Computed values

gas-phase silylation Ru(CH3)Cp(CO)2 + Si2H6 → Ru(SiH3)Cp(CO)2 + SiH3CH3 / ωB97M-V//ωB97X-D3(BJ) (remark: not checked against measurements; part of the path wasn't followed, so the barrier may be higher) / activation enthalpy at 298 K (from separated reactants, singlet path): 147.4 kJ/mol
NiAl (space group Pm-3m), free-standing 3.04 nm thick (110) film, 15 atomic layers, 300 K, current along [001] / RPBE on rescaled r²SCAN geometries (remark: not checked against measurements) / ballistic conductance per width: 37.0 G₀/nm / ballistic conductance per cross-sectional area: 0.926 ×10¹⁵ S/m² / ratio to the bulk's ballistic conductance per area: 0.959 / ratio to the bulk's conductivity (at the same constant relaxation time): 0.845
added Ru atom in a-Ta50Si20N30, relaxed from the largest voids, site-averaged / PBEsol on r²SCAN geometries (remark: not checked against measurements; a learned potential made the glass) / solution energy (against bulk Ru): -0.21 eV
single Bi atom on freestanding graphene with a double vacancy / RPBE on r²SCAN+rVV10 geometries (remark: the same calculation in r2SCAN+rVV10 missed its lab check) / binding energy (at its deepest site, against the free atom, positive if bound): 1.89 eV / energy relative to the free atom (at the transition state for passing through): 0.81 eV / energy relative to an adatom on the pristine sheet (at its deepest site): -2.01 eV / energy relative to an adatom on the pristine sheet (at the transition state for passing through): 0.70 eV
cubic Sc2O3 (space group Ia-3), Cl migration by the vacancy mechanism, path: the lowest for long-range travel, on O's site, paired with a vacancy of O, charge +3 / DFT (r2SCAN) (remark: not checked against measurements) / migration barrier: 2.14 eV
bare (100) face of TiN, reaction SiPh(OMe)3 → SiPh(OMe)2* + OMe* (SiPh(OMe)3 = trimethoxy(phenyl)silane), surface cell area 1.16 nm², p = 10 Pa / transition-state theory on optB88-vdW//r²SCAN+rVV10 (remark: r2SCAN+rVV10 missed its lab check on sticking probabilities; crowded by its periodic images) / log10 of the rate constant of the reaction from the adsorbed state in s⁻¹ (250 °C): 5.1
InGaZnO4 (amorphous, low density, 5.53 g/cm³), 24 Zn atoms, quenched structure 8, no defects / DFT (r2SCAN) (remark: not checked against measurements; a learned potential made the glass) / standard deviation over atoms of the initial-state Zn 1s shift: 0.31 eV / lowest initial-state Zn 1s binding-energy shift (relative to their mean): -0.62 eV / highest initial-state Zn 1s binding-energy shift (relative to their mean): 0.52 eV
EtOH adsorbed on dried amorphous SiO2, with strained, exposed Si and 1.4 free OH per nm², not dissociated, surface concentration 0.69E14 cm-2 / RPBE-D3//r²SCAN+rVV10 (remark: the same calculation in r2SCAN+rVV10 missed its lab check; one small patch, and a learned potential made the glass; the surface is metastable, as it has a lower form) / adsorption energy (negative if bound): -1.20 eV
adsorbed CH3CH2CHCH2 on Ru(0001) / detailed balance with unit sticking on r²SCAN+rVV10//rev-vdW-DF2 (remark: the same calculation in rev-vdW-DF2 missed its lab check on binding energies) / log10 of the desorption rate constant in s⁻¹ (200 °C): -2.8 / log10 of the desorption rate constant in s⁻¹ (300 °C): 0.8 / log10 of the desorption rate constant in s⁻¹ (400 °C): 3.3
3C-CSi (space group F-43m), zirconium atom occupying a carbon lattice site, charge state +2, off-site Zr (interstitial–vacancy-like), free-carrier scattering neglected, defect concentration 1×10²⁰ cm⁻³ / HSE06 (partly with r²SCAN force constants) + T-matrix and Boltzmann transport (remark: the same calculation in r2SCAN missed its lab check on dopants that give free carriers; the defect's scattering is probably a little low; may not be converged in the phonon mesh; from a small supercell, whose images affect the defect strongly) / lattice thermal conductivity at 300 K (free paths limited by boundaries to 20 nm): 23.9 W/(m K) / lattice thermal conductivity at 300 K (free paths limited by boundaries to 100 nm): 42.7 W/(m K) / lattice thermal conductivity at 300 K (free paths limited by boundaries to 1000 nm): 65.0 W/(m K)
clean p(2×2)-reconstructed Si(100) surface with asymmetric dimers, band of the antisymmetric deformation of CH3 bonded to Si (mixed with the umbrella of CH3 bonded to N; 6 modes per cell) at the reacting site after the step SiMe3(NMe2) → SiMe3* + NMe2*, simulation cell of 1.2 nm² / rev-vdW-DF2 (remark: not checked against measurements; the product may have lower forms) / infrared intensity (per cell, field normal to the surface): 3.6 km/mol
gas-phase dissociative electron attachment e⁻ + SrCp → Sr + Cp⁻ / ωB97M-V//ωB97X-D3(BJ) (remark: not checked against measurements) / thermochemical threshold energy at 0 K: 1.08 eV